## gas-phase ligand exchange SiH3N(CH3)2 + Zn(C2H5)2 → SiH3CH2CH3 + Zn(N(CH3)2)(C2H5)
PW6B95-D3(BJ)//ωB97X-D3(BJ) results
remark: not checked against measurements
298 K activation enthalpy for the singlet channel measured from the separated-reactant asymptote: 61.3 kJ mol⁻¹

## fluorinated β-Ga2O3 (010) surface with an F coverage of 11.6 nm⁻², reaction Ga(PEt3)* + 3 F* → Ga vacancy + GaF3(PEt3)(g) at a top Ga atom (originally bonded to 3 F and 2 O), 1.37 nm² cell
HSE06-D3(BJ)//r2SCAN+rVV10 results
remark: not checked against measurements; the surface is metastable, as it has a lower form
energy change on desorption of the etch product: 5.10 eV

## amorphous In-Ga-Zn oxide (In:Ga:Zn = 4:1:1), Zn atom (bonded to 4 O; 2.58 Å from the defect) at interstitial H (charge +1; as a hydroxyl; nearest metals In at 2.3 Å, In at 2.6 Å, Zn at 2.6 Å, In at 2.6 Å and In at 2.8 Å)
r2SCAN results
remark: not checked against measurements; a learned potential made the glass; without the cell's charged background, about 0.2 eV higher per unit of positive charge; with the core hole its sign may differ
initial-state chemical shift of the Zn 1s binding energy from its mean in the defect-free film: 0.26 eV
initial-state contribution to the Zn 1s binding energy shift, referenced to the same atom with no defect present: 0.06 eV

## low-density a-InGaZnO4 model with ρ = 5.53 g·cm⁻³, O atom (bonded to 2 In and 1 Zn at 1.96 to 2.06 Å), defect-free, quenched sample 6
HSE06 on r2SCAN geometries results
remark: such values missed their lab check; a learned potential made the glass
¹⁷O QCC (C_Q): 5.63 MHz

## splitting of the Si–F bond in Si(SiH3)3–F (a cluster mimicking Si after halogen-based etching) on reaction with H3PO4 under aqueous conditions, 3 further explicit waters, etchant at 1 mol/L, associative path
ωB97M-V/SMD//B3LYP-D4 results
remark: this method missed its lab check
gas-phase electronic contribution to ΔG‡ at 25 °C: -67.1 kJ mol⁻¹
ΔΔG‡_solv (continuum model, 25 °C): 64.0 kJ mol⁻¹
vibrational zero-point term in the activation Gibbs energy at T = 25 °C: 4.8 kJ mol⁻¹
thermal enthalpy correction to ΔG‡ (excluding ZPE) at 25 °C: -2.4 kJ mol⁻¹
entropic contribution (−TΔS‡) to the Gibbs free energy of activation at 25 °C: 62.0 kJ mol⁻¹

## RhF5 adsorbed on Al/Rh-terminated RhAl(110)
detailed balance with unit sticking on optB88-vdW//rev-vdW-DF2 results
remark: the same calculation in rev-vdW-DF2 missed its lab check on binding energies
log10 of the desorption rate constant in s⁻¹ at 200 °C: -63.4
log10 of the desorption rate constant in s⁻¹ at 300 °C: -49.5
log10 of the desorption rate constant in s⁻¹ at 400 °C: -39.7

## gas-phase reaction SiCl3(OCH2CF3) → SiCl3 + OCH2CF3
ωB97M-V//PBE0-D3(BJ) results
remark: not checked against measurements
bond dissociation enthalpy, ΔH_298: 487.8 kJ mol⁻¹
Gibbs free energy of reaction at 298 K and 1 bar: 431 kJ mol⁻¹
Gibbs free energy of reaction at 500 K and 1 bar: 390 kJ mol⁻¹
Gibbs free energy of reaction at 700 K and 1 bar: 348 kJ mol⁻¹

## gaseous ZrO2⁺, doublet, cation of: zirconium dioxide
ωB97X-D3(BJ) results
harmonic frequency 1 of 3 (lowest to highest): 201 cm⁻¹
harmonic frequency 2 of 3 (lowest to highest): 637 cm⁻¹
harmonic frequency 3 of 3 (lowest to highest): 1041 cm⁻¹

## AlMe3 adsorbed on Si(100)-(2×1), with one OH and one H on each dimer, and every OH on the same side of the row, coverage 0.85 per nm², intact
CCSD(T)-corrected RPA+rSE//r2SCAN+rVV10 results
remark: not checked against measurements; counts from the monomer, though the vapour can be largely dimers; at best metastable, as a reacted form is lower in r2SCAN+rVV10
adsorption energy E_ads (negative = exothermic): -1.25 eV

## Sb_3 on TiN(111):NH, with NH in all sites of the next N layer, lowest form found, unreacted with the surface
PBEsol results
remark: the same calculation in r2SCAN+rVV10 missed its lab check; an idealized termination
Eb/n relative to isolated adatoms (positive = attractive): 1.93 eV
detachment energy of one atom to an isolated adatom: 2.60 eV
Eb = (E_slab + n E_atom − E_cluster/slab)/n: 2.29 eV

## gaseous CuCl(NCMe), name: (acetonitrile)chlorocopper
ωB97M-V//ωB97X-D3(BJ) results
remark: not checked against measurements; the double hybrid and the other functionals disagree
IE_v: 8.77 eV

## amorphous SiO2 with 4.1 OH/nm², dicarbonyl(cyclopentadienyl)(ethyl)ruthenium adsorbed on a full inhibitor layer of (dimethylamino)trimethylsilane (bound by SiMe3(NMe2) + H* → SiC3H9* + C2H7N; 2.8 per nm²), less one molecule per cell,, 1.45 nm² cell
transition-state theory on ωB97M-V//r2SCAN+rVV10 results
remark: not checked against measurements; one patch of a glass that a learned potential made; the slab has a lower form; with estimated vibrations
Arrhenius desorption activation energy of the intact molecule at 250 °C: 0.66 eV
common logarithm of k_des in s⁻¹ for the molecularly adsorbed species leaving intact at 150 °C: 10.1
common logarithm of k_des in s⁻¹ for the molecularly adsorbed species leaving intact at 250 °C: 11.6
common logarithm of k_des in s⁻¹ for the molecularly adsorbed species leaving intact at 350 °C: 12.6